Compound & Symmetry & Theory & Fraction of the CBM spin texture along a single axis (HSE06) [%] & HSE06 spin splitting at the conduction band minimum [meV] & HSE06+SOC band gap [eV] & Fraction of the valence-band-edge spin texture along a single axis (HSE06) [%] & Valence-band-edge spin splitting calculated with HSE06 [meV] & Rashba spin-orbit coupling parameter at the bottom of the conduction band in HSE06 [eV Å] \\
\hline
TlGeI2Br & Cm & HSE06 with spin-orbit coupling & 85 & 51 & 0.92 & 79 & 2 & 1.34 \\
Cs$_2$Po$_2$O$_5$ & No. 38 & HSE06 with spin-orbit coupling & 89 & 163 & 2.06 & 61 & 176 & 1.33 \\